Calculated properties

## Ba$_2$PdAuBi$_2$ [P$\bar{6}$m2, #187], 197Au Mössbauer effect
r²SCAN+rVV10 results
Au quadrupole splitting: 2.92 mm/s
electric field gradient (EFG) V$_{zz}$ at gold nuclei: 27.6 ×10²¹ V/m²
(V$_{xx}$ − V$_{yy}$)/V$_{zz}$ at the Au site: 0.00

## SrIr$_4$Ga$_2$Ge$_4$ [I$\bar{4}$2m, #121], 193Ir Mössbauer effect
DFT-r2SCAN results
Ir quadrupole splitting: -2.32 mm/s
electric field gradient (EFG) V$_{zz}$ at iridium nuclei: -14.9 ×10²¹ V/m²
(V$_{xx}$ − V$_{yy}$)/V$_{zz}$ at the Ir site: 0.25

## LiAc$_4$AuO$_8$ [Cmmm, #65], 197Au Mössbauer effect
DFT-r2SCAN results
Au quadrupole splitting: 2.25 mm/s
electric field gradient (EFG) V$_{zz}$ at gold nuclei: 21.2 ×10²¹ V/m²
(V$_{xx}$ − V$_{yy}$)/V$_{zz}$ at the Au site: 0.01

## HfCoIrZn [F$\bar{4}$3m, #216], 193Ir Mössbauer effect
DFT-r2SCAN results
Ir quadrupole splitting: -0.30 mm/s
electric field gradient (EFG) V$_{zz}$ at iridium nuclei: -1.94 ×10²¹ V/m²
(V$_{xx}$ − V$_{yy}$)/V$_{zz}$ at the Ir site: 0.00

## Ca$_2$Au$_2$In$_3$ [C2/m, #12], 197Au Mössbauer effect
DFT-r2SCAN results
Au quadrupole splitting: 0.84 mm/s
electric field gradient (EFG) V$_{zz}$ at gold nuclei: 6.89 ×10²¹ V/m²
(V$_{xx}$ − V$_{yy}$)/V$_{zz}$ at the Au site: 0.98

## LaNb$_2$Ir$_2$ [I4/mmm, #139], 193Ir Mössbauer effect
DFT-r2SCAN results
Ir quadrupole splitting: -3.40 mm/s
electric field gradient (EFG) V$_{zz}$ at iridium nuclei: -22.1 ×10²¹ V/m²
(V$_{xx}$ − V$_{yy}$)/V$_{zz}$ at the Ir site: 0.00

## Ba8PdPtAu2 [P2/m], 197Au Mössbauer spectrum
DFT-r2SCAN results
Au quadrupole splitting: 1.00 mm/s
electric field gradient (EFG) V$_{zz}$ at gold nuclei: 8.85 ×10²¹ V/m²
(V$_{xx}$ − V$_{yy}$)/V$_{zz}$ at the Au site: 0.62

## Ba$_2$AuZrTe$_5$ [Cmc2$_1$, #36], 197Au Mössbauer effect
r²SCAN+rVV10 results
Au quadrupole splitting: -0.32 mm/s
electric field gradient (EFG) V$_{zz}$ at gold nuclei: -3.02 ×10²¹ V/m²
(V$_{xx}$ − V$_{yy}$)/V$_{zz}$ at the Au site: 0.07

## Hf$_2$ZrIr [P4/mmm, #123], 193Ir Mössbauer effect
DFT-r2SCAN results
Ir quadrupole splitting: -1.92 mm/s
electric field gradient (EFG) V$_{zz}$ at iridium nuclei: -12.4 ×10²¹ V/m²
(V$_{xx}$ − V$_{yy}$)/V$_{zz}$ at the Ir site: 0.00

## Tb2AuAl6Si4 [R-3m], 197Au Mössbauer spectrum
DFT-r2SCAN results
Au quadrupole splitting: 0.85 mm/s
electric field gradient (EFG) V$_{zz}$ at gold nuclei: 7.97 ×10²¹ V/m²
(V$_{xx}$ − V$_{yy}$)/V$_{zz}$ at the Au site: 0.00

## MoRh2Ir [Cmcm], 193Ir Mössbauer spectrum
DFT-r2SCAN results
Ir quadrupole splitting: -0.63 mm/s
electric field gradient (EFG) V$_{zz}$ at iridium nuclei: -3.95 ×10²¹ V/m²
(V$_{xx}$ − V$_{yy}$)/V$_{zz}$ at the Ir site: 0.43

## LaIr2Zn2B [P4/mmm], 193Ir Mössbauer spectrum
DFT-r2SCAN results
Ir quadrupole splitting: -3.01 mm/s
electric field gradient (EFG) V$_{zz}$ at iridium nuclei: -18.6 ×10²¹ V/m²
(V$_{xx}$ − V$_{yy}$)/V$_{zz}$ at the Ir site: 0.54

## LaAuIn$_2$ [I4/mmm, #139], 197Au Mössbauer effect
DFT-r2SCAN results
Au quadrupole splitting: -0.31 mm/s
electric field gradient (EFG) V$_{zz}$ at gold nuclei: -2.88 ×10²¹ V/m²
(V$_{xx}$ − V$_{yy}$)/V$_{zz}$ at the Au site: 0.00

## SrIrSiN [P4/nmm, #129], 193Ir Mössbauer effect
DFT-r2SCAN results
Ir quadrupole splitting: 4.98 mm/s
electric field gradient (EFG) V$_{zz}$ at iridium nuclei: 32.3 ×10²¹ V/m²
(V$_{xx}$ − V$_{yy}$)/V$_{zz}$ at the Ir site: 0.00

## AuSe$_2$O$_5$ [C2/c, #15], 197Au Mössbauer effect
r²SCAN+rVV10 results
Au quadrupole splitting: 2.13 mm/s
electric field gradient (EFG) V$_{zz}$ at gold nuclei: 20.1 ×10²¹ V/m²
(V$_{xx}$ − V$_{yy}$)/V$_{zz}$ at the Au site: 0.12

## C14H24AuKN2O6S2 [P-1], 197Au Mössbauer spectrum
r²SCAN+rVV10 results
Au quadrupole splitting: -5.87 mm/s
electric field gradient (EFG) V$_{zz}$ at gold nuclei: -54.1 ×10²¹ V/m²
(V$_{xx}$ − V$_{yy}$)/V$_{zz}$ at the Au site: 0.37

## Cs$_4$AgAuF [P2$_1$/m, #11], 197Au Mössbauer effect
DFT-r2SCAN results
Au quadrupole splitting: -0.43 mm/s
electric field gradient (EFG) V$_{zz}$ at gold nuclei: -3.80 ×10²¹ V/m²
(V$_{xx}$ − V$_{yy}$)/V$_{zz}$ at the Au site: 0.68

## Mg$_3$IrZn$_2$ [P2/m, #10], 193Ir Mössbauer effect
DFT-r2SCAN results
Ir quadrupole splitting: -1.53 mm/s
electric field gradient (EFG) V$_{zz}$ at iridium nuclei: -9.23 ×10²¹ V/m²
(V$_{xx}$ − V$_{yy}$)/V$_{zz}$ at the Ir site: 0.67

## LaNiAu2 [Cmcm], 197Au Mössbauer spectrum
DFT-r2SCAN results
Au quadrupole splitting: -0.77 mm/s
electric field gradient (EFG) V$_{zz}$ at gold nuclei: -7.12 ×10²¹ V/m²
(V$_{xx}$ − V$_{yy}$)/V$_{zz}$ at the Au site: 0.35

## Sc$_5$AuGa$_4$ [P4/mmm, #123], 197Au Mössbauer effect
DFT-r2SCAN results
Au quadrupole splitting: -0.08 mm/s
electric field gradient (EFG) V$_{zz}$ at gold nuclei: -0.71 ×10²¹ V/m²
(V$_{xx}$ − V$_{yy}$)/V$_{zz}$ at the Au site: 0.00

## SrAu4Ge2 [C2/m], 197Au Mössbauer spectrum
DFT-r2SCAN results
Au quadrupole splitting: -2.36 mm/s
electric field gradient (EFG) V$_{zz}$ at gold nuclei: -22.1 ×10²¹ V/m²
(V$_{xx}$ − V$_{yy}$)/V$_{zz}$ at the Au site: 0.20

## Zr$_4$IrN$_2$ [Cmcm, #63], 193Ir Mössbauer effect
DFT-r2SCAN results
Ir quadrupole splitting: 5.67 mm/s
electric field gradient (EFG) V$_{zz}$ at iridium nuclei: 35.1 ×10²¹ V/m²
(V$_{xx}$ − V$_{yy}$)/V$_{zz}$ at the Ir site: 0.54

## AuF [I41/amd], 197Au Mössbauer spectrum
DFT-r2SCAN results
Au quadrupole splitting: -1.08 mm/s
electric field gradient (EFG) V$_{zz}$ at gold nuclei: -9.19 ×10²¹ V/m²
(V$_{xx}$ − V$_{yy}$)/V$_{zz}$ at the Au site: 0.84

## HfAuB [Cmcm, #63], 197Au Mössbauer effect
DFT-r2SCAN results
Au quadrupole splitting: -1.06 mm/s
electric field gradient (EFG) V$_{zz}$ at gold nuclei: -9.72 ×10²¹ V/m²
(V$_{xx}$ − V$_{yy}$)/V$_{zz}$ at the Au site: 0.39

## IrPd3Ge4 [Pm], 193Ir Mössbauer spectrum
DFT-r2SCAN results
Ir quadrupole splitting: -1.54 mm/s
electric field gradient (EFG) V$_{zz}$ at iridium nuclei: -9.24 ×10²¹ V/m²
(V$_{xx}$ − V$_{yy}$)/V$_{zz}$ at the Ir site: 0.70

## Sr$_2$AuGa$_4$Al$_3$ [P$\bar{4}$m2, #115], 197Au Mössbauer effect
DFT-r2SCAN results
Au quadrupole splitting: -0.87 mm/s
electric field gradient (EFG) V$_{zz}$ at gold nuclei: -8.18 ×10²¹ V/m²
(V$_{xx}$ − V$_{yy}$)/V$_{zz}$ at the Au site: 0.00

## Hf$_2$IrPt [Cmcm, #63], 193Ir Mössbauer effect
DFT-r2SCAN results
Ir quadrupole splitting: -2.37 mm/s
electric field gradient (EFG) V$_{zz}$ at iridium nuclei: -13.9 ×10²¹ V/m²
(V$_{xx}$ − V$_{yy}$)/V$_{zz}$ at the Ir site: 0.81

## Sr$_{12}$Au$_6$N [R$\bar{3}$, #148], 197Au Mössbauer effect
DFT-r2SCAN results
Au quadrupole splitting: 1.64 mm/s
electric field gradient (EFG) V$_{zz}$ at gold nuclei: 14.0 ×10²¹ V/m²
(V$_{xx}$ − V$_{yy}$)/V$_{zz}$ at the Au site: 0.80

## Ti$_3$Ir [Fm$\bar{3}$m, #225], 193Ir Mössbauer effect
DFT-r2SCAN results
Ir quadrupole splitting: -0.16 mm/s
electric field gradient (EFG) V$_{zz}$ at iridium nuclei: -1.02 ×10²¹ V/m²
(V$_{xx}$ − V$_{yy}$)/V$_{zz}$ at the Ir site: 0.00

## AuOCl [R$\bar{3}$, #148], 197Au Mössbauer effect
DFT-r2SCAN results
Au quadrupole splitting: 0.75 mm/s
electric field gradient (EFG) V$_{zz}$ at gold nuclei: 6.91 ×10²¹ V/m²
(V$_{xx}$ − V$_{yy}$)/V$_{zz}$ at the Au site: 0.42

## BaIrIn$_4$ [Pmma, #51], 193Ir Mössbauer effect
DFT-r2SCAN results
Ir quadrupole splitting: -0.35 mm/s
electric field gradient (EFG) V$_{zz}$ at iridium nuclei: -2.03 ×10²¹ V/m²
(V$_{xx}$ − V$_{yy}$)/V$_{zz}$ at the Ir site: 0.86

## Ba$_6$IrGa [Pm, #6], 193Ir Mössbauer effect
DFT-r2SCAN results
Ir quadrupole splitting: 4.97 mm/s
electric field gradient (EFG) V$_{zz}$ at iridium nuclei: 31.7 ×10²¹ V/m²
(V$_{xx}$ − V$_{yy}$)/V$_{zz}$ at the Ir site: 0.34